elementary step RuF5* + Al* → RuF4* + AlF* on Ru(0001) | rev-vdW-DF2 (remark: this method puts whole depositions too far uphill) | energy change of the surface reaction, each species adsorbed on its own: -1.99 eV
BHCl* dissociation to BCl* + H* at the (110) surface of molybdenum | rev-vdW-DF2 (remark: not checked against measurements) | energy change of the surface reaction, each species adsorbed on its own: -0.12 eV